compound & symmetry & system & functional & remark & excess energy per unit surface area vs. the bulk and free H$_{2}$ molecules [J/m2] \\
\hline
wurtzite SiGe & P63mc & (10-10) surface, 6.8 Å film, hydrogen-capped & SCAN & doubtful: it includes the strain energy of another functional's geometry & 0.230 \\
germanium(110) surface & - & 6.0 Å film, hydrogen-capped & MACE-MPA-0 (machine-learned potential) & - & 0.368 \\